PET-OMat-S (machine-learned potential) run on intermetallic TiIrPt2 (P4/mmm, no. 123) (remark: without LO-TO splitting) finished: highest-frequency Γ mode without LO–TO splitting = 200 1/cm
BLYP run on CaZn3O4 (calcium zinc oxide) (P-4m2, no. 115) (remark: without LO-TO splitting) finished: highest-frequency Γ mode without LO–TO splitting = 536 1/cm
PET-OMat-S (machine-learned potential) run on intermetallic TaW3Mo4 (Pmmm, no. 47) (remark: without LO-TO splitting) finished: highest-frequency Γ mode without LO–TO splitting = 256 1/cm
PET-MAD-S 1.6 (machine-learned potential) run on Sc2GaAlN4 (scandium gallium aluminum nitride) (P4/mmm, no. 123) (remark: without LO-TO splitting) finished: highest-frequency Γ mode without LO–TO splitting = 747 1/cm
PBEsol run on Zn3MoO6 (R3), -1% biaxial strain in the (0001) plane (remark: without LO-TO splitting) finished: highest-frequency Γ mode without LO–TO splitting = 785 1/cm
PBEsol run on Sr2SiSe5 (Cm, no. 8) (remark: without LO-TO splitting) finished: highest-frequency Γ mode without LO–TO splitting = 452 1/cm
HSE06 run on MgLuNO (Pmc21, no. 26), same cell size and shape as MgLaNO (remark: without LO-TO splitting) finished: highest-frequency Γ mode without LO–TO splitting = 502 1/cm
EAM (force field) run on intermetallic PtNiCu2 (P4/mmm, no. 123) (remark: without LO-TO splitting) finished: highest-frequency Γ mode without LO–TO splitting = 278 1/cm
PBEsol run on wurtzite MgSe (P63mc), +2.25% uniaxial strain along [1-100] (remark: without LO-TO splitting) finished: highest-frequency Γ mode without LO–TO splitting = 283 1/cm
PBEsol run on intermetallic LaYAuZn (F-43m, no. 216) (remark: without LO-TO splitting) finished: highest-frequency Γ mode without LO–TO splitting = 131 1/cm
r2SCAN run on Sc4Au3Al (R-3m), at 3 GPa (remark: without LO-TO splitting) finished: highest-frequency Γ mode without LO–TO splitting = 296 1/cm
HSEsol run on PbTiF6 (lead titanium fluoride) (Fm-3m, no. 225), same cell size and shape as CaTiF6 (remark: without LO-TO splitting) finished: highest-frequency Γ mode without LO–TO splitting = 758 1/cm
PET-MAD-S 1.6 (machine-learned potential) run on intermetallic Zr5Li (P4/mmm, no. 123) (remark: without LO-TO splitting) finished: highest-frequency Γ mode without LO–TO splitting = 369 1/cm
rVV10 run on fluorite-type nickel disilicide, ε_biax = +2.25% in the (110) plane (remark: without LO-TO splitting) finished: highest-frequency Γ mode without LO–TO splitting = 306 1/cm
HSE06 run on CsKS (P42/mmc), on the lattice of CsRbS (remark: without LO-TO splitting) finished: highest-frequency Γ mode without LO–TO splitting = 167 1/cm
HSE06 run on alpha-titanium, ε_biax = +2.4% in the (10-10) plane (remark: without LO-TO splitting) finished: highest-frequency Γ mode without LO–TO splitting = 178 1/cm
PBEsol run on MgCdPb2As4 (magnesium cadmium lead arsenide) (I-4, no. 82), same cell size and shape as MgCdPb2P4 (remark: without LO-TO splitting) finished: highest-frequency Γ mode without LO–TO splitting = 338 1/cm
PBEsol run on Sc3SeS2 (Immm, no. 71) (remark: without LO-TO splitting) finished: highest-frequency Γ mode without LO–TO splitting = 335 1/cm
PET-MAD-S 1.6 (machine-learned potential) run on MgZn2S2Te (Imm2) (remark: without LO-TO splitting) finished: highest-frequency Γ mode without LO–TO splitting = 350 1/cm
r2SCAN run on intermetallic SrIrCuZn (R3m, no. 160) (remark: without LO-TO splitting) finished: highest-frequency Γ mode without LO–TO splitting = 239 1/cm
PBEsol run on intermetallic BaRhAg2 (R3m, no. 160) (remark: without LO-TO splitting) finished: highest-frequency Γ mode without LO–TO splitting = 193 1/cm
PBEsol run on AcCuOTe (P4/nmm, no. 129), +2% (001) biaxial strain, out-of-plane dimension fixed (remark: without LO-TO splitting) finished: highest-frequency Γ mode without LO–TO splitting = 380 1/cm
PET-OMAD-S (machine-learned potential) run on L12 NbRu3, -1% [001] uniaxial strain (remark: without LO-TO splitting) finished: highest-frequency Γ mode without LO–TO splitting = 217 1/cm
r2SCAN run on intermetallic Cu2In (Cmcm, no. 63), ε_biax = +0.5% in the (001) plane (remark: without LO-TO splitting) finished: highest-frequency Γ mode without LO–TO splitting = 218 1/cm